Q: What does rev-vdW-DF2 give for the reaction Ti(NH2)CpCl3* → Ti(HCl)Cp(NH)Cl2* on N/Ti-terminated TiN(100) (remark: this method puts whole depositions too far uphill; a bond is so stretched that an adsorbate may be little more than its pieces)?
A: The reaction energy relative to isolated adsorbed species, without coadsorbate interactions is 1.72 eV.

Q: What does optB88-vdW//rev-vdW-DF2 give for the dissociation of adsorbed Al(CH3)3 into adsorbed Al(CH3)2 and CH3 on the Al-terminated Al3Ti(110) surface precovered with 17.1 aluminum atoms per nm² (1.4 nm² cell) (remark: this method puts whole depositions too far uphill)?
A: The reaction energy relative to isolated adsorbed species, without coadsorbate interactions is 0.01 eV.

Q: What does RPBE//rev-vdW-DF2 give for the reaction Al(iPr-amd)Cl* → Al(iPr-amd)* + Cl* on Al/Cu-terminated θ-CuAl2(101) (iPr-amd: N,N'-diisopropylacetamidinate) (remark: this method puts whole depositions too far uphill)?
A: The reaction energy relative to isolated adsorbed species, without coadsorbate interactions is -0.20 eV.

Task: estimate the r2SCAN+rVV10 result for the reaction Si-OH + H2S → Si-SH + H2O of one molecule with one Si-OH bond in OH-containing amorphous SiO2 (OH/Si molar ratio 1/6, cell composition Si36O75H6) (at one 1.61 Å bond picked for a low transition state, with the attacked Si bonded to 4 O, and the leaving O to 1 H and 1 Si at an angle of 125° to the bond) (remark: this method missed its lab check on reaction energies; the glass is a bond-switching model).
Answer: energy change on reaction (starting from the free gas and the empty glass, by-product lost to the gas phase, negative if energetically favoured) 0.84 eV

Q: What does optB88-vdW//rev-vdW-DF2 give for the surface reaction CH3CH2OH(ads) → CH2CH2OH(ads) + H(ads) on Mo(110) precovered with 2.3 ethylcyclopentadienyl groups per nm² (1.75 nm² cell) (remark: not checked against measurements)?
A: The reaction energy relative to isolated adsorbed species, without coadsorbate interactions is -0.01 eV.

Q: What does r2SCAN+rVV10 give for the reaction Al-O + H2S → Al-SH + H-O of one molecule with one Al-O bond in amorphous LaAlO3 network (at one 1.78 Å bond picked as typical, with the attacked Al bonded to 4 O, and the leaving O to 2 Al and 2 La at angles of 95°, 100° and 135° to the bond) (remark: this method missed its lab check on reaction energies; a learned potential made the glass; other bonds change too; the search is unsure in glasses with a metal; the molecule falls apart with no barrier; includes a lasting rearrangement of the glass)?
A: The ΔE_rxn (vs. free molecule + empty glass, negative = favourable) is 2.56 eV.

Q: What does rev-vdW-DF2 give for the reaction Si3H8* → SiH3SiH2* + SiH3* on Si-terminated Mo3Si(110) precovered with 8.9 Cl per nm² (1.35 nm² cell) (remark: not checked against measurements; the layer rearranges into a higher form than its reference, and a lower one may exist)?
A: The reaction energy relative to isolated adsorbed species, without coadsorbate interactions is 1.47 eV.

Q: What does HSE06-D3(BJ)//r2SCAN+rVV10 give for the etch step (*Ge)2(*GeH)Ge(OH) + HBr(g) → (*Ge)2GeBr(OH) + *GeH2 (HBr breaking the Ge-Ge dimer bond) on germanium (100)-(2×1) surface whose dimers each carry one OH and one H, with OH always on the same side of the row (at the Ge that starts bonded to O at 1.80, Ge at 2.44, Ge at 2.45 and Ge at 2.51 Å, whose 2.51 Å bond breaks, 1.28 nm² cell) (remark: not checked against measurements)?
A: The reaction energy ΔE_r (product relative to isolated reactants) is -0.86 eV.